First-principles data

rhombohedral Hf₄ZrN₅ (No. 166), uniaxial strain ∥ [112̄0]: +1%, transverse dimensions constant by PBEsol → electronic DOS in a window of about ±0.2 eV centered on the Fermi energy 0.331 states/eV per atom, strain energy Es 1.577 meV per atom, σ (uniaxial, tension positive) 4.654 GPa
orthorhombic BaCaTi₂O₆ (No. 38) by rigid-ion Morse (force field) (remark: doubtful) → cell volume per atom 12.1 Å^3/atom
orthorhombic InGa₂P₃ (No. 44) by GW (G0W0 from PBEsol) → theoretical band gap Eg 1.71 eV
rhombohedral Ta₂WCo₉ (No. 160), uniaxial [0001] strain of +0.75% by PBEsol → electronic DOS in a window of about ±0.4 eV centered on the Fermi energy 0.982 states/eV per atom, strain energy Es 0.886 meV per atom, σ (uniaxial, tension positive) 3.400 GPa